| Formula | Case | Method | Remark | Bond strength (BDE, 0 K) [eV] |
|---|---|---|---|---|
| gas-phase dissociation N2 → N + N | parent molecule: nitrogen | B2GP-PLYP-D3(BJ)//ωB97X-D3(BJ) | not checked against measurements | 9.62 |
| gas-phase dissociation HfCl3(OtBu) → HfCl3 + OtBu | - | r2SCAN-D4//ωB97X-D3(BJ) | not checked against measurements | 5.36 |
| reaction CH$_3$CHF(g) → CH$_3$CF(g) + H(g) | parent molecule: 1-fluoroethyl radical | ωB97M-V//ωB97X-D3(BJ) | not checked against measurements | 3.66 |
| reaction CCl$_3$I(g) → CCl$_2$I(g) + Cl(g) | - | r2SCAN-D4//ωB97X-D3(BJ) | not checked against measurements | 2.67 |
| the gas-phase dissociation Ru(C2Me2)(CO)4 → Ru(CO)4 + MeC≡CMe | C2Me2: 2-butyne | PBE0-D3(BJ)//ωB97X-D3(BJ) | not checked against measurements | 1.11 |
| reaction InCl$_3$(NH$_3$)(g) → InCl$_2$(NH$_3$)(g) + Cl(g) | - | B2GP-PLYP-D3(BJ)//ωB97X-D3(BJ) | not checked against measurements | 3.97 |
| gas-phase dissociation SnMe3F → SnMe2F + CH3 | - | B2GP-PLYP-D3(BJ)//ωB97X-D3(BJ) | not checked against measurements | 2.90 |
| the gas-phase dissociation SnF3I → SnF2I + F | - | PBE0-D3(BJ)//ωB97X-D3(BJ) | not checked against measurements | 4.35 |